We ran r2SCAN+rVV10 + transition-state theory with a kT/h prefactor on the •Si≡O3 defect near the SiO2/Si(001) interface (3.1 Å into the amorphous SiO2 from interface 1, total charge 0, reaction: Si-F + H2O → Si-OH + HF) (remark: one path at one site in one model; not checked against measurements) and found that its decadic logarithm of the forward rate constant in 1/s, corrected for zero-point energy, at 125 °C is -3.6, its decadic logarithm of the forward rate constant in 1/s, corrected for zero-point energy, at 400 °C is 3.4, its log10 of the ZPE-corrected reverse rate constant in s⁻¹ at 125 °C is 1.4 and its log10 of the ZPE-corrected reverse rate constant in s⁻¹ at 400 °C is 6.3.

We ran RPBE + transition-state theory with a kT/h prefactor on a Si dangling bond (backed by three O) near the interface of SiO2 on Si0.5Ge0.5(001) strained to Si (3.6 Å into the amorphous SiO2 from interface 2, total charge 0, reaction: Si-H → bare Si + H on a nearby anion) (remark: one path at one site in one model; the same calculation in HSE06 missed its lab check) and found that its decadic logarithm of the forward rate constant in 1/s, corrected for zero-point energy, at 125 °C is -29.9, its decadic logarithm of the forward rate constant in 1/s, corrected for zero-point energy, at 400 °C is -12.2, its log10 of the ZPE-corrected reverse rate constant in s⁻¹ at 125 °C is -0.2 and its log10 of the ZPE-corrected reverse rate constant in s⁻¹ at 400 °C is 5.4.

When a Si dangling bond (backed by three Si) near the interface of HfSiO4 on Si(001) (0.5 Å into the Si from interface 2, the lower (001) face of Si against HfSiO4, total charge -1, reaction: Si-H → H in one of that atom's back bonds) is calculated with HISS + transition-state theory with a kT/h prefactor (remark: one path at one site in one model; a carrier stays in the bands, so the reacting atoms have another charge; the same calculation in HSE06 missed its lab check), the decadic logarithm of the forward rate constant in 1/s, corrected for zero-point energy, at 125 °C is -9.6, the decadic logarithm of the forward rate constant in 1/s, corrected for zero-point energy, at 400 °C is -0.2, the log10 of the ZPE-corrected reverse rate constant in s⁻¹ at 125 °C is 10.5 and the log10 of the ZPE-corrected reverse rate constant in s⁻¹ at 400 °C is 11.7.

When a vacant O site near the interface of SiO2 on the (001) surface of Si0.75Ge0.25 strained to Si (2.0 Å into the amorphous SiO2 from interface 1, total charge 0, reaction: Si-Si + NH3 → Si-NH2 + H-Si) is calculated with HSE06 + transition-state theory with a kT/h prefactor (remark: one path at one site in one model; an end point may not be fully relaxed; more than one step, with one saddle converged; not checked against measurements), the decadic logarithm of the forward rate constant in 1/s, corrected for zero-point energy, at 125 °C is 2.6 and the decadic logarithm of the forward rate constant in 1/s, corrected for zero-point energy, at 400 °C is 7.1.

We ran r2SCAN + transition-state theory with a kT/h prefactor on an N vacancy near the interface of SiO2 on polar Al0.25Ga0.75N surfaces (5.9 Å into the Al0.25Ga0.75N from interface 2, the N face, (000-1), of Al0.25Ga0.75N against SiO2, total charge +2, reaction: H in the N vacancy → the vacancy + H on a nearby anion) (remark: one path at one site in one model; not checked against measurements) and found that its decadic logarithm of the forward rate constant in 1/s, corrected for zero-point energy, at 125 °C is -16.9 and its decadic logarithm of the forward rate constant in 1/s, corrected for zero-point energy, at 400 °C is -4.5.